First-principles data

Crystal	Symmetry	Case	Method	Remark	Result
Ca2Rh5B4(111) slab	Fmmm, #69	half a layer of Rh termination above Ca	DFT (r2SCAN)	-	mean tensile surface stress (τ11 + τ22)/2 1.2 N/m
Co2ZnGe(111) slab	Fm-3m, #225	half a layer of Co termination above Zn	DFT (r2SCAN)	-	electron work function 4.60 eV
InGaP (In content 89.2%)	F-43m, #216	chemically disordered alloy	r2SCAN+rVV10	-	mean nearest-neighbor In–P bond distance 2.55 angstrom; mean nearest-neighbor Ga–P bond distance 2.39 angstrom
La2GaN3	C2/c	N vacancy, site 4e at 0 0.6 0.25, in equilibrium with the phases into which the crystal would decompose	r2SCAN with HSE06 band edges	further charges may be stable	formation energy at the VBM for charge state +3 -2.73 eV; formation energy at the VBM for charge state +2 -1.75 eV; formation energy at the VBM for charge state +1 -0.96 eV; formation energy at the VBM for charge state 0 1.34 eV; formation energy at the VBM for charge state -1 4.14 eV